First-principles data

silanol-terminated SiO₂(101) in the α-cristobalite structure, α_OH = 4.9 OH/nm² (single silanols only), reaction Hf-O-H* + Hf(NMe2)4 → Hf-O-Hf(NMe2)3* + HNMe2 (next cycle's ligand exchange; following O-H* + HfCl4 → O-HfCl3* + HCl and then O-HfCl3* + H2O → O-HfCl2(OH)* + HCl and then O-HfCl2(OH)* + H2O → O-HfCl(OH)2* + HCl and then O-HfCl(OH)2* + H2O → O-Hf(OH)3* + HCl; the grafted Hf is bonded to one O and one OH of the surface), lateral cell area of 1.63 nm² by r2SCAN+rVV10 (remark: other bonds change too) → new Hf-O bond length in the product 1.96 Å